Calculated properties

formula; system; method; Mo-Br distance (center to ligand) [Å]; smallest Br-Mo-Br angle [degrees]; largest Br-Mo-Br angle [degrees]
gaseous MoBr4⁺; doublet, cation of: molybdenum tetrabromide; ωB97X-D3(BJ); 2.293; 107; 111